At the GFN1-xTB (tight binding) level, 3R-MoSe₂ (-2% uniaxial strain parallel to [0001]) (remark: doubtful: it relaxed to a cell whose proportions differ from the given one's by over 8%) shows an electron effective mass of 0.93 m_e. When MoSe2 (P63/mmc) is measured, the electron mass is 0.8 m_e (monolayer).

According to DFT-LDA, Cu₂ZnSiS₂Se₂ (Fmm2) (under an applied pressure of 12 GPa) has an electron effective mass of 0.19 m_e.

At the rev-vdW-DF2 level, BI3 (P63/m) (at 6 GPa) shows an electron effective mass of 0.69 m_e.

At the GLLB-SC level, HgTl2PbBr4 (C2/m) (-0.5% biaxial strain in the (100) plane) shows an electron effective mass of 0.38 m_e.

At the GGA-PBEsol level, GaAlPSb (P-4m2) shows an electron effective mass of 0.09 m_e.

According to rVV10, C₂₆H₁₈Se₂ (P-1) (under an applied pressure of 2 GPa) (remark: doubtful: the cell isn't fully relaxed) has an electron effective mass of 5.56 m_e.

According to GGA-PBEsol, Zn₃STe₂ (P3m1) (remark: doubtful: the gap is so narrow that the bands may be inverted) has an electron effective mass of 0.11 m_e.

At the mBEEF level, Cs4MgAs2 (R-3m) shows an electron effective mass of 0.29 m_e.

According to PBEsol+U, Ba₃ZnP₂O (P4/mmm) has an electron effective mass of 0.45 m_e.

According to GGA-PBEsol, CdBe₄S₂Se₃ (I-4m2) has an electron effective mass of 0.34 m_e.

At the TASK level, Ac₂SeTeF₂ (P-3m1) shows an electron effective mass of 0.36 m_e.

According to DFT-LDA, C₅H₁₂N₂S (P2₁/c) (under an applied pressure of 0.5 GPa) has an electron effective mass of 2.97 m_e.